According to r²SCAN, a Ge dangling bond back-bonded to three O atoms near the GeO$_2$/Ge(001) interface (3.7 Å into the amorphous GeO2 from interface 2, total charge 0, reaction: Ge• + HCl → Ge-Cl + H) (remark: one path at one site in one model; the released atom ends up bonded, not free; an end point may not be fully relaxed; more than one step, with one saddle converged; not checked against measurements) has an energy of the transition state with respect to the neutral dangling bond plus free HCl of 1.10 eV.
According to r²SCAN, a near-interface Si dangling-bond defect backed by one N and two C at nitrided SiO$_2$ on 4H-SiC(11$\bar{2}$0) (0.6 Å into the 4H-SiC from interface 1, total charge 0, reaction: Si• + HCl → Si-Cl + H) (remark: one path at one site in one model; not checked against measurements) has an energy of the transition state with respect to the neutral dangling bond plus free HCl of 0.78 eV and an energy of the separated products relative to the separated reactants of 0.07 eV.
At the RPBE level, a Si dangling bond (backed by two N and one O) near the interface of Si2N2O on Si(001) (3.5 Å into the amorphous Si2N2O from interface 1, total charge 0, reaction: Si• + HCl → Si-Cl + H) (remark: one path at one site in one model; an end point may not be fully relaxed; more than one step, with one saddle converged; not checked against measurements) shows an energy of the transition state with respect to the neutral dangling bond plus free HCl of 2.35 eV.
At the r²SCAN+rVV10 level, a dangling bond on an As atom back-bonded to one As, one Ga and one In, near the interface between Al$_2$O$_3$ and In$_{0.5}$Ga$_{0.5}$As(001) terminated by As (1.4 Å into the In0.5Ga0.5As from interface 2, the lower As-terminated (001) face of In0.5Ga0.5As against Al2O3, total charge 0, reaction: among the atoms of As• + HCl, a step that breaks As-H and forms As-H) (remark: one path at one site in one model; a more direct path may be much lower; not checked against measurements) shows an energy of the transition state with respect to the neutral dangling bond plus free HCl of 0.29 eV.